Simulation summary

formula & space group & system & theory & remark & result \\
\hline
BaSr3O4 & Cmmm, #65 & La_Sr, site 2b at 0.5 0 0 & HSE & - & ε(0/+1) − Ev 4.16 eV; Ec − ε(0/+1) 0.01 eV \\
HfO2 & Pca21 & Sr on Hf's site next to Ta on Hf's site & PBE0 & some electrons of Sr_Hf–Ta_Hf(-4) may be the host's own; some electrons of Sr_Hf–Ta_Hf(-5) may be the host's own; Sr_Hf–Ta_Hf(-5) may not be converged & ε(-5/-4) − Ev 6.10 eV \\
Cu2O & Pn-3m, #224 & (Cl_O–V_O) defect complex & HSE & - & ε(0/+1) − Ev 1.32 eV; Ec − ε(0/+1) 0.71 eV; ε(-1/0) − Ev 1.39 eV; Ec − ε(-1/0) 0.64 eV \\
stannite Ag2CdGeSe4 & I-42m, #121 & F_Se & r2SCAN+rVV10 with HSE06 band edges & further charges may be stable & ε(-1/+1) − Ev 0.81 eV; Ec − ε(-1/+1) 0.06 eV \\
LiTaO3 & Pnma, #62 & Ti_Ta & r2SCAN with HSE06 band edges & - & ε(0/+1) − Ev 0.70 eV; Ec − ε(0/+1) 3.54 eV; ε(-1/0) − Ev 0.86 eV; Ec − ε(-1/0) 3.38 eV \\
zincite (ZnO) & - & (Cl_O–Sn_Zn) defect complex & HSE & - & ε(+1/+3) − Ev 2.02 eV; Ec − ε(+1/+3) 0.51 eV \\
Ag2GaAlO4 & P-3m1, #164 & Mg_Al & r2SCAN with HSE06 band edges & further charges may be stable & ε(-1/0) − Ev 0.36 eV; Ec − ε(-1/0) 2.06 eV \\
BiCuS2 & Pnma, #62 & F_S, site 4c at 0.38 0.25 0.68 & HSE & further charges may be stable & ε(0/+1) − Ev 1.28 eV; Ec − ε(0/+1) 0.01 eV \\